{"compound": "H transport along the Σ9 (221) symmetric [1-10]-tilt grain boundary in face-centered cubic Rh", "method": "RPBE", "remark": "the same calculation in r2SCAN missed its lab check", "E_m of interstitial H along [1-10] [eV]": 0.09, "E_m of interstitial H along [11-4] [eV]": 0.50}
{"compound": "H diffusion along the coincidence interface of Rh(111) with N-terminated TiN(111)", "system": "matched at 16:13 surface cells, rotated by 13.9°, TiN strained by -0.4% and -0.4%", "method": "DFT (PBEsol)", "remark": "the same calculation in r2SCAN missed its lab check; an idealized interface", "E_m of interstitial H along [-101] [eV]": 0.41, "E_m of interstitial H along [1-21] [eV]": 0.41}